DFT results

Crystal & Space group & Theory & C$_{abs}$/V of a small sphere in water (400–700 nm) [μm²/μm³] & C$_{abs}$/V of a small sphere in water (700–1350 nm) [μm²/μm³] \\
\hline
monoclinic Ca$_2$CuAg & P2$_1$/m & r²SCAN & 40 & 6.1 \\